Computed values

* PrZnSbO [P4/nmm, tetragonal]: r²SCAN electron density of states mass 0.31 m_e, effective density of conduction states at 300 K 4.4e+18 per cm³, distance to the next conduction band 1.03 eV, hole mass 0.35 m_e, hole density of states mass 2.5 m_e, effective density of valence states at 300 K 1e+20 per cm³
* Na3Sc2InO6 [C2/m, monoclinic]: r²SCAN electron density of states mass 0.49 m_e, effective density of conduction states at 300 K 8.6e+18 per cm³, distance to the next conduction band 1.28 eV, hole mass 3.8 m_e, hole density of states mass 4.6 m_e, effective density of valence states at 300 K 2.4e+20 per cm³
* SrSnS3 [R-3, rhombohedral]: r2SCAN+rVV10 electron density of states mass 0.76 m_e, effective density of conduction states at 300 K 1.6e+19 per cm³, distance to the next conduction band 0.45 eV, hole mass 2.4 m_e, hole density of states mass 8.8 m_e, effective density of valence states at 300 K 6.6e+20 per cm³
* Li2WSi2O7 [P-1, triclinic]: r2SCAN+U electron density of states mass 17 m_e, effective density of conduction states at 300 K 1.8e+21 per cm³, distance to the next conduction band of its spin 0.96 eV, hole mass 4.5 m_e, hole density of states mass 7.8 m_e, effective density of valence states at 300 K 5.5e+20 per cm³
* Ca3Fe2Hf2SiO12 [I41/acd, tetragonal]: r2SCAN+U electron density of states mass 15 m_e, effective density of conduction states at 300 K 1.5e+21 per cm³, distance to the next conduction band of its spin 0.00 eV, hole mass 29 m_e, hole density of states mass 14 m_e, effective density of valence states at 300 K 1.3e+21 per cm³
* Ag(NH3)I [P21/m, monoclinic]: r2SCAN+rVV10 electron density of states mass 0.33 m_e, effective density of conduction states at 300 K 4.8e+18 per cm³, distance to the next conduction band 1.41 eV, hole mass 1.5 m_e, hole density of states mass 4.2 m_e, effective density of valence states at 300 K 2.2e+20 per cm³
* Na4LaSc3Se8 [R-3m]: r²SCAN electron density of states mass 1.5 m_e, effective density of conduction states at 300 K 4.6e+19 per cm³, distance to the next conduction band 0.00 eV, hole mass 0.77 m_e, hole density of states mass 1.7 m_e, effective density of valence states at 300 K 5.4e+19 per cm³
* KAmO2(CO3) [P63/mmc, hexagonal]: r²SCAN electron density of states mass 19 m_e, effective density of conduction states at 300 K 2.1e+21 per cm³, distance to the next conduction band of its spin 0.01 eV, hole mass 1.8 m_e, hole density of states mass 3.0 m_e, effective density of valence states at 300 K 1.3e+20 per cm³